Simulation summary

| Crystal | Functional | Remark | Result |
|---|---|---|---|
| Al(CH₃)Cl₂* fragmentation step giving AlCl₂* + CH₃* on an Rh(100) slab | harmonic transition-state theory on optB88-vdW//rev-vdW-DF2 | the same calculation in rev-vdW-DF2 missed its lab check on barriers; the saddle is mainly another motion than the bond's breaking | decadic logarithm of the forward rate coefficient in s⁻¹ at 200 °C 11.1; decadic logarithm of the forward rate coefficient in s⁻¹ at 300 °C 11.3; decadic logarithm of the forward rate coefficient in s⁻¹ at 400 °C 11.4; lg(k_rev/s⁻¹) at 300 °C, site-normalised, unit coverages 10.0; log10 γ at 300 °C, γ = reaction probability per gas-surface collision 0.0 |
| reaction IrCp(CO)2* → Ir(cyclo[CCHCHCHCH])(CO)2* + H* on Ir(100) | harmonic transition-state theory on r2SCAN+rVV10//rev-vdW-DF2 | the same calculation in rev-vdW-DF2 missed its lab check on barriers; an adsorbate's ring lies on the surface, and has nearly left its metal; it probably has a faster way to split | decadic logarithm of the forward rate coefficient in s⁻¹ at 200 °C 7.7; decadic logarithm of the forward rate coefficient in s⁻¹ at 300 °C 8.6; decadic logarithm of the forward rate coefficient in s⁻¹ at 400 °C 9.3; lg(k_rev/s⁻¹) at 300 °C, site-normalised, unit coverages 0.7 |
| the reaction BHN(C(CH3)(NCH3))(CH3)* → BN(C(CH3)(NCH3))(CH3)* + H* on Ru(10-11) | harmonic transition-state theory on optB88-vdW//rev-vdW-DF2 | the same calculation in rev-vdW-DF2 missed its lab check on barriers | decadic logarithm of the forward rate coefficient in s⁻¹ at 200 °C 12.4; decadic logarithm of the forward rate coefficient in s⁻¹ at 300 °C 12.5; decadic logarithm of the forward rate coefficient in s⁻¹ at 400 °C 12.6; lg(k_rev/s⁻¹) at 300 °C, site-normalised, unit coverages 6.5 |